DFT results

InGaZnO4 quenched into the amorphous state at 270 K ps⁻¹, In atom (bonded to 6 O at 2.05 to 2.32 Å), defect-free, melt-quenched sample 6 by LAK on r2SCAN geometries (remark: such values missed their lab check, which had only other elements; a learned potential made the glass) => C_Q(¹¹⁵In) 178 MHz